At the HSE03 level, Mn2Fe4CoNi2Pd3 (space group Pmm2) shows a density of electronic states g(E) within roughly 0.4 eV on either side of the Fermi level of 0.341 states/eV per atom, a spin polarization around the Fermi energy of -41.15 % and a largest local spin magnetic moment μ$_{spin}$ of 4.072 μ_B.